Task: estimate the SCAN+rVV10 result for Zn_Al (next to 2 Co and 6 Ru) in Ru2CoAl3 [No. 69] (1/12 substitution).
Answer: density of states within about 0.4 eV of the Fermi level 0.625 states/eV per atom

Q: What does r²SCAN give for the (11-20) surface of InAlPSb [R3m] (10.5 Å film)?
A: The electron affinity is 4.1 eV.

Q: What does r²SCAN give for In_Si (site 4 of 4) in ordered Sn0.4Ge0.2Si0.4 [No. 44] (25% In doping)?
A: The density of states within about 0.4 eV of the Fermi level is 0.169 states/eV per atom.

Task: estimate the r²SCAN result for neutral Sb_Pd (site 1 of 5) in Pd12Au3Sb [No. 123] (32-atom simulation cell).
Answer: density of states within about 0.4 eV of the Fermi level 0.797 states/eV per atom

Task: estimate the GGA-PBEsol result for a (100) film of Sr2Pd2Ga (about 10 Å thick (on the ordered crystal's own axes), with Eu for the outermost Sr).
Answer: net moment 1.4 μB/atom

Task: estimate the r²SCAN result for neutral Va_In (site 5 of 5) in In5GaP5As [No. 25] (24-atom host supercell, chemical potentials taken from the elemental phases).
Answer: defect formation energy 3.9 eV

Task: estimate the HSE06+D3 result for an isolated sheet of Mo2SSe2Te [No. 12] (thickness 1 layer).
Answer: mean distance to the nearest neighbour 2.480 Å, height between the outermost atoms 3.572 Å, lattice constant a 3.286 Å and lattice constant b 5.672 Å

Q: What does SOGGA give for Co5In2Ni [Cm]?
A: The net moment is 1.0 μB/atom.

Q: What does r²SCAN+rVV10 give for Ti4RuFe3 [P4/mmm]?
A: The energy of formation is -0.4 eV/atom.

Q: What does GGA-PBEsol give for the (100) surface of Cs2SnCl4Br2 [I4/mmm] (11.3 Å film)?
A: The surface energy is 0.1 J/m2.

Q: What does r²SCAN give for the (11-20) surface of CaIr2O6 [P-31m] (5.2 Å film)?
A: The net moment is 0.2 μB/atom.

Q: What does MS1 give for the (10-10) surface of RbKNaSb [No. 164] (film 4.9 angstroms in thickness)?
A: The electron affinity is 1.3 eV.